Calculated properties

We ran PBEsol ΔSCF on r2SCAN+rVV10 geometries on a surface Zn atom (bonded to 2 F and O, and to Cl of the adsorbate; 1.2 Å below the adsorbate-free surface's top heavy atom) beside reacted ZrCl4 (split into Cl3F2Zr (with F2 from the slab, on O and Zn) and Cl (on Zn)) on fluorinated wurtzite ZnO(10-10) with 11.9 F per nm² (coverage = 0.75/nm2) (remark: its lab check passed, but had no case like this; the surface is metastable, as it has a lower form; other products may be lower) and found that its Zn 2p3/2 binding energy shift relative to the substrate peak is 0.69 eV.